Crystal, System, Method, Remark, Electronic energy of the reactant complex relative to the isolated reactants [kJ mol⁻¹], "Electronic energy of the transition state relative to the separated reactants (2 Si-O bonds form, Si-Si breaks, O-O breaks and 2 H transfers) [kJ/mol]", ΔE_el(separated reactants → product complex) [kJ mol⁻¹]
the aqueous oxidation of the Si-Si bond of SiH(SiH3)(OH)-SiH3 (a cluster model of silicon) by H2O2, "3 further explicit waters, etchant at 1 mol/L, one-step oxidation", ωB97M-V/SMD//B3LYP-D4, this method missed its lab check, -35.7, 53.4, -571.4